Computed values

B$_{6}$C$_{3}$SeS$_{2}$, nanosheet by SCAN (remark: doubtful) → conduction band minimum below the vacuum level 3.31 eV
Ga4AlAs5 (space group R3m) by r²SCAN → calculated widest gap in the density of states around E$_{F}$ 1.109 eV, calculated highest occupied to lowest unoccupied eigenvalue gap 1.109 eV; vs measured: Al0.2Ga0.8As (alloy, F-43m): band gap = 1.76 eV (film, low temperature, -400 mV bias, photocurrent onset)
TaVTi$_{2}$O$_{8}$ (space group Immm, No. 71) by GGA-PBE → electronic DOS in a window of about ±0.4 eV centered on the Fermi energy 0.337 states/eV per atom, spin polarization near E$_{F}$ 83.97 %, maximum site-projected spin moment 1.600 μB, TaTiO$_{4}$–VTiO$_{4}$ mixing energy (Cmmm endmembers as reference) -59.97 meV atom⁻¹
zinc-blende gallium(III) nitride, (110) facet, 9.7 Å film by GGA-PBE → mean NN distance 1.925 Å, vertical distance between the film's topmost and bottommost nuclei 8.106 Å, shortest interatomic distance 1.862 Å